First-principles data

## Bi2SO6 (Ccce)
r2SCAN+D4 results
formation energy: -1.51 eV per atom

## Zn2HgBiI3 (Pm)
r2SCAN+SOC results
volume: 39.7 Å³ per atom

## SnTe (R-3m), +0.75% biaxial strain in the (0001) plane
r2SCAN+rVV10 results
energy relative to the unstrained cell: 0.901 meV/atom
mean in-plane stress, positive in tension: 0.573 GPa

## YCoRuP2 (F222)
r2SCAN-L results
volume: 14.6 Å³ per atom

## Y4AsTe3 (Cmmm)
HSE results
remark: doubtful: it includes the strain energy of another functional's geometry
formation energy: -1.64 eV per atom

## Hf3Mn2In (Cmmm)
MACE-MPA-0 (machine-learned potential) results
lowest optical phonon at the zone centre (negative if imaginary): 33.96 cm⁻¹

## PbNbP2O8 (C2/m)
SevenNet-0 (machine-learned potential) results
lowest optical phonon at the zone centre (negative if imaginary): 14.58 cm⁻¹

## Cu2CdTiS4 (I-42m)
DFT-LDA results
calculated smallest direct gap: 0.796 eV

## SrCaNiGa (R3m)
SevenNet-l3i5 (machine-learned potential) results
volume: 30.1 Å³ per atom

## titania-II, -1.5% equibiaxial strain in (001), other strain components zero
GGA-PBEsol results
energy relative to the unstrained cell: 7.356 meV/atom
mean in-plane stress, positive in tension: -8.031 GPa

## Pt5GaP (P4/mmm)
r2SCAN+SOC results
calculated band gap: 0.00 eV

## ordered Hf0.5Ti0.5Ge2 (Amm2), biaxial ε∥ = -1.2%, (001) plane
r²SCAN results
density of states within about 0.2 eV of the Fermi level: 0.305 states/eV per atom
energy relative to the unstrained cell: 4.033 meV/atom
mean in-plane stress, positive in tension: -3.306 GPa

## MgTaRh2 (P4/mmm)
PET-OMat-S (machine-learned potential) results
bulk modulus: 126 GPa

## In4P3Bi (Amm2)
SOGGA results
calculated band gap: 0.00 eV

## ordered Si0.75Ge0.25O2 (R-3)
HISS+SOC results
calculated band gap: 6.08 eV

## Ta2Co (I4/mcm), -1% biaxial strain in the (001) plane
GGA-PBEsol results
remark: without LO-TO splitting
highest zone-center phonon frequency: 330 cm⁻¹